Simulation summary

| formula | space group | system | theory | change in cell volume [%] |
|---|---|---|---|---|
| GeI3 | #148 | at 8 GPa | HSE06+D3 | -34.94 |
| BiIn | #123 | at 1 GPa | r²SCAN | -2.214 |
| SnZn4Se5 | I4/mmm | at 10 GPa | r²SCAN | -10.40 |
| PtSnHfTe6 | #156 | at 1.5 GPa | r²SCAN+D3(BJ) | -3.964 |